{"compound": "AlSb", "space_group": "F-43m", "system": "(110) surface, 10.9 Å film", "method": "PBE+D3", "remark": "doubtful: it includes the strain energy of another functional's geometry", "surface energy [J/m²]": 0.75}
{"compound": "TiO2 (titanium oxide)", "space_group": "Pnma, orthorhombic", "system": "(001) surface plane, d_slab = 18.0 Å", "method": "WC", "remark": "doubtful: it includes the strain energy of another functional's geometry", "surface energy [J/m²]": 0.82, "measured": "TiO2 (rutile, P42/mnm): mean surface energy 2.2 J/m² (calorimetry)"}
{"compound": "GaN (gallium nitride)", "system": "(10-10) surface plane, d_slab = 5.5 Å", "method": "MACE-MPA-0+D3(BJ) (machine-learned potential)", "surface energy [J/m²]": 1.78}
{"compound": "AuAg intermetallic", "space_group": "R-3m, rhombohedral", "system": "(11-20) surface plane, d_slab = 7.3 Å", "method": "PET-OMAD-S (machine-learned potential)", "surface energy [J/m²]": 1.26}
{"compound": "rock-salt LuSe", "space_group": "Fm-3m, cubic", "system": "(110) surface plane, d_slab = 4.0 Å", "method": "PBE", "surface energy [J/m²]": 0.83}
{"compound": "GeSc2Te4", "space_group": "I-4m2, tetragonal", "system": "(100) surface plane, d_slab = 14.6 Å", "method": "PBE", "remark": "doubtful: it includes the strain energy of another functional's geometry", "surface energy [J/m²]": 0.22}
{"compound": "Ta2O5 (tantalum oxide)", "space_group": "Cmmm, orthorhombic", "system": "(010) surface plane, d_slab = 19.7 Å", "method": "MACE-MPA-0 (machine-learned potential)", "surface energy [J/m²]": 0.69}
{"compound": "RuRh intermetallic", "space_group": "C2/m, monoclinic", "system": "(001) surface plane, d_slab = 18.5 Å", "method": "PBE", "surface energy [J/m²]": 2.52}
{"compound": "ordered GaAs0.6Sb0.4", "space_group": "C2, monoclinic", "system": "(100) surface plane, d_slab = 9.4 Å", "method": "PET-OMAD-S+D3(BJ) (machine-learned potential)", "surface energy [J/m²]": 1.08}
{"compound": "Lu", "space_group": "P63/mmc", "system": "(0001) surface, 21.9 Å film", "method": "WC", "remark": "doubtful: it includes the strain energy of another functional's geometry", "surface energy [J/m²]": 1.28}
{"compound": "Ta2Si (tantalum silicide)", "space_group": "I4/mcm, tetragonal", "system": "(101) surface plane, d_slab = 5.8 Å", "method": "MACE-MPA-0 (machine-learned potential)", "surface energy [J/m²]": 2.56}
{"compound": "Zr2CS MAX phase", "system": "(11-20) surface plane, d_slab = 5.1 Å", "method": "r2SCAN", "remark": "doubtful: it includes the strain energy of another functional's geometry", "surface energy [J/m²]": 2.30}